β-GaSe in P63/mmc by r2SCAN+D3(BJ) => hole mass (harmonic mean over directions) 0.310 m_e; vs experimental value: hole mass = 0.2 m_e (hexagonal, along c)
LaIrSi3 in #107, (100) slab, 8.5 Å thick film by PBEsol => mean distance to the nearest neighbour 2.511 Å, distance between the film's outermost nuclei 6.438 Å, shortest distance between two atoms 2.304 Å
In2GaAlAs4 in Cm, (010) surface, 10.5 Å film by LAK => electron affinity 3.92 eV
HfZrCN in P3m1, neutral C vacancy, 36-atom cell, from the pure elements by PET-OMat-S (machine-learned potential) => formation energy 1.02 eV
CrI2 in #36, two-dimensional crystal, layer count 1 by PBE+D3(BJ) => cleavage energy 0.28 J/m2
Fe2TeSO8F2 in #5, Mg_Fe, on 1 of 4 sublattice sites by PBEsol => lattice constant a 7.592 Å, lattice constant b 7.287 Å, lattice constant c 7.522 Å, mean distance from the doped site to its 6 nearest neighbours 2.042 Å, change in volume per atom 0.062 %
WHfMo2Se8 in #25 by PBE+D3(BJ) => density of states within about 0.4 eV of the Fermi level 0.325 states/eV per atom, energy of mixing from WMo3Se8 and WHf3Se8 in the Pmm2 structure 41.10 meV/atom
Na2TaNbO6 in Fm-3m by PBEsol => mean electron effective mass 0.39 m_e
GaAl2As3, (100)-oriented slab, parent-cubic {110} orientation, thickness of about 10 Å, with replacement of the outermost arsenic by phosphorus by HSE06@PBE => calculated band gap 1.56 eV
rock-salt HfC in #225, neutral H_i, 32-atom cell, chemical potentials of the pure elements by MACE-MPA-0 (machine-learned potential) => formation energy 0.78 eV
delafossite CuInO2 in R-3m, (11-20) surface, 5.0 Å film by PBE+D3 (remark: doubtful: it includes the strain energy of another functional's geometry) => surface energy 1.12 J/m2
ordered Ga0.2Al0.8As in #44 by r2SCAN => calculated widest gap near the Fermi level 1.836 eV, calculated gap between filled and empty levels 1.836 eV
InGaPAs in Cm by PBE => lattice constant a 13.68 Å, lattice constant b 4.125 Å, lattice constant c 11.73 Å
HfZrTi2W8 in P3m1, neutral Zr-on-Ti antisite (next to 1 Hf, 3 Ti and 12 W), 36-atom cell, from the pure elements by PBE => formation energy -0.51 eV
anti-NiAs-type RhB, (10-10) slab, 8.7 Å thick film by PBE => work function 4.35 eV
MgZnTe2 in P3m1, (11-20) surface, 13.4 Å film by PBE => mean distance to the nearest neighbour 2.686 Å, distance between the film's outermost nuclei 11.85 Å, shortest distance between two atoms 2.602 Å
WC-type NbN, neutral B_i, 36-atom simulation cell by PBEsol (remark: doubtful) => density of states within about 0.4 eV of the Fermi level 0.197 states/eV per atom
HfSSe in P3m1, sheet, 2 layers by optB88-vdW (remark: doubtful) => ionization energy 6.04 eV
AlInO3 in R3c by WC => mean electron effective mass 0.29 m_e
Cs4PdNiSb4 in #12, (010) slab, 7.6 Å thick film by PBE (remark: doubtful: it includes the strain energy of another functional's geometry) => surface energy 0.11 J/m2
WCrSi4 in #65 by LDA => volume 12.5 Å³/atom
Nb2W3 in #69 by r2SCAN => density of states within about 0.4 eV of the Fermi level 0.523 states/eV per atom
CdHfO3 in #12, (001) slab, 21.2 Å thick film by LDA => electron affinity 4.13 eV
Ru6Ga5Al in Pmmm, Cu substituting for Ru (next to 8 Ga), 8.33% Cu by PBE => lattice constant a 3.031 Å, lattice constant b 6.055 Å, lattice constant c 9.024 Å, mean distance from the doped site to its 8 nearest neighbours 2.663 Å, change in volume per atom -0.088 %
ordered GeZr0.5Ti0.5O4 in #10 by PBEsol => volume 10.5 Å³/atom
ScBi2AlO6 in #146, neutral V_Al, 40-atom cell, chemical potentials of the pure elements by vdW-DF-cx (remark: doubtful: it includes the strain energy of another functional's geometry) => formation energy 11.03 eV
Ag3Al4 in #139, Cd_Al (next to 4 Ag and 8 Al), on 1 of 20 sublattice sites by PET-OMAD-S (machine-learned potential) => substitution energy 0.34 eV
Ca3AsPO8 in R3m by revTPSS (remark: doubtful: it includes the strain energy of another functional's geometry) => energy of mixing from Ca3P2O8 and Ca3As2O8 in the R-3m structure 11.23 meV/atom
PdAu2Cu5 in #123, Hg_Au (next to 12 Cu), 12.5% Hg substitution by PBE => lattice constant a 3.917 Å, lattice constant c 7.324 Å, mean distance from the doped site to its 12 nearest neighbours 2.725 Å, change in volume per atom 0.658 %
AgCd in Pm-3m, neutral Ag-on-Cd antisite, 32-atom cell by LDA (VWN) => density of states within about 0.4 eV of the Fermi level 0.251 states/eV per atom
CdTeMoO6 in P-421m, sheet, 1 layer by PBE+D3(BJ) => calculated smallest direct gap 3.328 eV; vs experimental value: bulk CdTeMoO6 (tetragonal, P-421m): band gap = 3.59 eV
CdBiS2Br in C2/m, Sb substituting for S (4-fold site), 1 in 12 by HSE03 => net spin moment of the cell 1 μB, largest spin moment on one atom 0.239 μB